First-principles data

Formula	System	Method	Result
first intermediate on the reaction path for Ge–Si cleavage by OH⁻(aq) in SiGe modeled as the Ge(GeH3)(SiH3)(OH)-SiH3 cluster	3 further explicit waters, etchant at 1 mol/L, associative path; at this point: adduct	B3LYP-D4/C-PCM	Ge-Si distance (bond to the leaving group) 2.392 Å
first activated complex formed when an aqueous OH⁻ ion breaks the germanium–silicon bond of the SiGe model compound GeH(OH)2-SiH3	3 further explicit waters, etchant at 1 mol/L, associative path; at this point: Ge-O forms and H transfer	B3LYP-D4/C-PCM	Ge-Si distance (bond to the leaving group) 2.392 Å; magnitude of the imaginary frequency 871 cm-1; Ge-O distance (forming bond) 2.949 Å; angle between the forming bond and the bond to the leaving group 71 degrees
third transition state in the aqueous oxidation of the Ge-Si bond of Ge(SiH3)(OH)2-SiH3 (a cluster model of SiGe) by HO2⁻	1 further explicit water, etchant at 1 mol/L, multistep oxidation; at this point: Ge-O forms and O-O breaks	B3LYP-D4/C-PCM	Ge-Si distance (bond to the leaving group) 4.781 Å; magnitude of the imaginary frequency 289 cm-1; Ge-O distance (forming bond) 2.745 Å; angle between the forming bond and the bond to the leaving group 24 degrees
first intermediate on the reaction path for Ge–Si cleavage by OH⁻(aq) in SiGe modeled as the Ge(SiH3)(OH)2-SiH3 cluster	3 further explicit waters, etchant at 1 mol/L, associative path; at this point: adduct	B3LYP-D4/C-PCM	Ge-Si distance (bond to the leaving group) 2.399 Å